Calculated properties

When romarchite (SnO) is calculated with DFT (PBE), the lattice parameter c is 5.074 Å. Measurements on it find c = 4.816 Å (litharge type (B10)).